Simulation summary

When ZnMnLa$_6$N$_2$ (I4/mmm, no. 139) is calculated with PBEsol+SOC (remark: doubtful: the cell and its end members may not have kept one structure), the mixing enthalpy with respect to P4/mmm La$_3$ZnN and P4/mmm La$_3$MnN is 5.795 meV atom⁻¹.